Formula & Space group & Case & Method & Remark & Result & experimental value \\
\hline
SrCaTi$_{2}$O$_{6}$ & I-42m, no. 121 & (001) in-plane biaxial strain of -0.8% & DFT-PBEsol & - & strain energy per atom 1.573 meV per atom; average in-plane stress (tensile positive) -2.603 GPa & - \\
Ge$_{2}$VSbTe$_{5}$ & P3m1, no. 156 & (0001) in-plane biaxial strain of -1.6% & DFT (r2SCAN) & - & electronic density of states near the Fermi level (within about 0.2 eV) 0.392 states/eV per atom; spin polarization near the Fermi level 85.71 %; maximum atom-resolved spin moment 2.301 μ_B & - \\
Ti2Nb3N5 & R-3m & - & DFT-PBE & - & incompressibility 295 GPa & - \\
ZrCo$_{2}$ & Fd-3m, no. 227 & - & DFT-PBEsol & without LO-TO splitting & top zone-centre optical mode 313 cm^-1 & - \\
Ru$_{4}$Co$_{3}$ & R-3m, no. 166 & - & DFT-PBEsol & - & volume per atom 12 Å^3/atom & - \\
HfWO$_{5}$ & Pmn2$_{1}$, no. 31 & (100) in-plane biaxial strain of +2% & DFT (r2SCAN) & - & volume per atom 15 Å^3/atom & - \\
TiN & Fm-3m & on the lattice of ZrN & WC & - & incompressibility 88 GPa & unstrained TiN (rock salt (B1), Fm-3m): bulk modulus = 288 GPa \\
InAlO3 & R3m & -0.8% uniaxial strain along [0001] & DFT-PBE & - & average Poisson strain 0.234 % & - \\
LiMgF2 & P4/mmm & at 10 GPa & PET-OMAD-S (machine-learned potential) & - & volume per atom 11 Å^3/atom & - \\
Ti$_{2}$SiGeO$_{8}$ & Immm, no. 71 & (001) in-plane biaxial strain of +0.5% & DFT (r2SCAN) & - & distance from Ge to its farthest first-shell neighbor 1.911 Å; strain perpendicular to the (001) plane -0.115 % & - \\
InPt & Pm-3m & on the lattice of InRh & PET-OMat-S (machine-learned potential) & without LO-TO splitting & top zone-centre optical mode 148 cm^-1 & - \\
Cu$_{3}$VO$_{4}$ & I-42m, no. 121 & pressure: 6 GPa & DFT-PBE & - & volume strain ε$_{V}$ -4.448 % & - \\